Simulation summary

[r2SCAN molecular dynamics] TiN (100) (bare starting surface, added chlorine coverage 5.6 nm⁻²), recoil ejection of TiCl from the surface, single trajectory, recoil energy 8.294 eV, whole TiCl group kicked along the outward surface normal, 5 Ti–N bonds to the surface, group's Ti atom 2.25 Å below the topmost atom, 0.71 nm² cell, 0 K: max. TiCl restoring force = 4.44 eV/Å, outward normal displacement Δz of TiCl at the force maximum = 1.26 Å, angle between the TiCl velocity and the surface normal at the moment of escape = 3 deg, surface-parallel component of the TiCl translational energy at escape = 0.00 eV, kinetic energy of the TiCl group about its centre of mass as it comes free = 0.14 eV, slab kinetic energy as TiCl clears the surface = 0.50 eV